{"formula": "c-silicon", "case": "Se-B pair (Se_Si–B_Si), M_tot = 0 μ_B at q = +1, M_tot = 1 μ_B at q = 0", "xc": "DD-r2SCAN", "remark": "such values missed their lab check", "emission linewidth at 0 K for electron capture by the +1 charge state [eV]": 0.07, "luminescence band width at 0 K for capture of a hole by the defect with charge 0 [eV]": 0.08}
{"formula": "PtSSe/ZrS2 heterobilayer (PtSSe on top, ordered S-Pt-Se from the bottom) under interlayer sliding from AbC AcB to AbC BaC stacking", "case": "stacking listed bottom to top, anions in uppercase, layers strained to a common in-plane lattice constant", "xc": "rev-vdW-DF2", "remark": "not checked against measurements; sensitive to the choice of valence shells", "work of separation of the AbC AcB stacked bilayer [meV/Å^2]": 19.31, "activation energy for interlayer sliding from AbC AcB stacking [meV per unit cell]": 20.36, "sliding barrier per area out of AbC AcB stacking [meV/Å^2]": 1.772, "activation energy for interlayer sliding from AbC BaC stacking [meV per unit cell]": 11.94, "ideal interlayer shear strength for sliding from AbC AcB stacking [MPa]": 383}